Nb diffusion in bulk Ir by RPBE (remark: the same calculation in r2SCAN missed its lab check) → energy of the substitutional Nb above the most stable state of Nb there 0.00 eV, energy of the pair of substitutional Nb and a vacancy on Ir sites above the most stable state of Nb there 1.47 eV